scalar-relativistic LDA run on isolated neutral O–La diatomic system, pair energy minus the sum of the isolated-atom energies, lowest state found (remark: not checked against measurements) finished: interaction energy at a separation of 0.6 Å = 483.6 eV, interaction energy at a separation of 0.7 Å = 292.1 eV, interaction energy at a separation of 0.8 Å = 177.0 eV, interaction energy at a separation of 0.9 Å = 101.4 eV, interaction energy at a separation of 1 Å = 54.84 eV, interaction energy at a separation of 1.1 Å = 27.15 eV
scalar-relativistic Hartree-Fock run on pair of neutral Sr atoms in vacuum, pair energy minus the sum of the isolated-atom energies, lowest state found (remark: not checked against measurements) finished: interaction energy at a separation of 0.3 Å = 9139.8 eV, interaction energy at a separation of 0.35 Å = 6110.7 eV, interaction energy at a separation of 0.4 Å = 4263.5 eV, interaction energy at a separation of 0.45 Å = 3113.8 eV, interaction energy at a separation of 0.5 Å = 2275.7 eV, interaction energy at a separation of 0.6 Å = 1229.7 eV
scalar-relativistic r2SCAN run on an isolated pair of neutral Be and La atoms, lowest electronic state found, relative to the separate atoms (remark: not checked against measurements) finished: interaction energy at a separation of 0.4 Å = 901.9 eV, interaction energy at a separation of 0.45 Å = 671.0 eV, interaction energy at a separation of 0.5 Å = 506.1 eV, interaction energy at a separation of 0.6 Å = 295.6 eV
scalar-relativistic ωB97M-V run on isolated neutral C–Ni diatomic system, pair energy minus the sum of the isolated-atom energies, lowest state found (remark: not checked against measurements) finished: interaction energy at a separation of 0.8 Å = 50.93 eV, interaction energy at a separation of 0.9 Å = 27.82 eV, interaction energy at a separation of 1 Å = 14.72 eV, interaction energy at a separation of 1.1 Å = 6.874 eV, interaction energy at a separation of 1.2 Å = 2.120 eV, interaction energy at a separation of 1.3 Å = -0.673 eV